amorphous SiO2 with 4.1 OH per nm², reaction O-H* + InMe3 → O-InMe2* + CH4 (InMe3 = trimethylindium) at a full inhibitor layer of (dimethylamino)trimethylsilane (bound by SiMe3(NMe2) + H* → SiC3H9* + C2H7N; 2.8 per nm²), 1.45 nm² cell by r2SCAN+rVV10 (remark: one patch of a glass that a learned potential made; the slab has a lower form) → Bader atomic charge of the O atom taking part in the reaction, at the transition state -1.52 e, Bader atomic charge of the H atom taking part in the reaction, at the transition state 0.45 e, Bader atomic charge of the In atom taking part in the reaction, at the transition state 1.39 e, Bader atomic charge of the C atom taking part in the reaction, at the transition state -0.45 e
amorphous Al2O3 with 7.2 OH per nm², reaction O-H* + MoO2Cl2 → O-MoO2Cl* + HCl at a full inhibitor layer of chlorotrimethylsilane (bound by SiMe3Cl + H* → SiC3H9* + HCl; 2.7 per nm²), 1.11 nm² cell by r2SCAN+rVV10 (remark: one patch of a glass that a learned potential made; the slab has a lower form) → Bader atomic charge of the O atom taking part in the reaction, at the transition state -1.33 e, Bader atomic charge of the H atom taking part in the reaction, at the transition state 0.48 e, Bader atomic charge of the Mo atom taking part in the reaction, at the transition state 2.56 e, Bader atomic charge of the Cl atom taking part in the reaction, at the transition state -0.53 e
amorphous HfO₂ surface with an OH density of 6.7 nm⁻², reaction O-H* + MoO2Cl2 → O-MoO2Cl* + HCl at a full inhibitor layer of trimethoxy(propyl)silane (bound by Si(nPr)(OMe)3 + H* → SiC5H13O2* + CH4O; 2.5 per nm²), less one molecule per cell,, simulation cell cross-section 1.19 nm² by r2SCAN+rVV10 (remark: an unconfirmed saddle; one patch of a glass that a learned potential made) → Bader atomic charge of the O atom taking part in the reaction, at the transition state -1.12 e, Bader atomic charge of the H atom taking part in the reaction, at the transition state 0.55 e, Bader atomic charge of the Mo atom taking part in the reaction, at the transition state 2.58 e, Bader atomic charge of the Cl atom taking part in the reaction, at the transition state -0.64 e